DFT results

When Ta<sub>2</sub>V<sub>3</sub>Al [#194] is calculated with PBEsol, the net magnetic moment is 0.0 μB per atom.